DFT results

SG4 predicts that Ag₆InAu (Pmm2) (remark: doubtful: it includes the strain energy of another functional's geometry) has an energy of mixing from Ag3In and Ag3Au in the Pmmn structure of -2.934 meV/atom.